Computed values

Compound & Symmetry & Theory & Result \\
\hline
Y3Fe7B2 & R-3m & r2SCAN & distance between the nearest iron and boron atoms 2.11 Å; smallest iron–iron separation d_min 2.56 Å; distance between the nearest yttrium and iron atoms 3.00 Å \\
sodium lithium actinium arsenide NaLi2AcAs2 & P-3m1 & r2SCAN & distance between the nearest lithium and arsenic atoms 2.70 Å; distance between the nearest sodium and lithium atoms 2.82 Å; distance between the nearest actinium and arsenic atoms 3.24 Å \\
MgZn2-type YbMg2 & - & r2SCAN & smallest magnesium–magnesium separation d_min 3.01 Å; distance between the nearest ytterbium and magnesium atoms 3.55 Å \\
C12H22O4 & P-1 & r²SCAN+rVV10 & distance between the nearest carbon and hydrogen atoms 1.09 Å; distance between the nearest carbon and oxygen atoms 1.41 Å \\
intermetallic Mn4Rh5Zn & P4/mmm & r2SCAN & distance between the nearest rhodium and zinc atoms 2.60 Å; distance between the nearest manganese and rhodium atoms 2.61 Å \\
lithium zirconium phosphide Li2ZrP2 & P-3m1 & r2SCAN & distance between the nearest lithium and phosphorus atoms 2.44 Å; distance between the nearest zirconium and phosphorus atoms 2.69 Å \\
scandium zirconium silicide Sc3Zr2Si3 & P6_3/mcm & r2SCAN & distance between the nearest scandium and silicon atoms 2.74 Å; distance between the nearest zirconium and silicon atoms 2.83 Å \\
C1 Cl1 Pu1 & C2/m & r²SCAN+rVV10 & smallest carbon–carbon separation d_min 1.34 Å; distance between the nearest plutonium and carbon atoms 2.32 Å; distance between the nearest plutonium and chlorine atoms 2.80 Å \\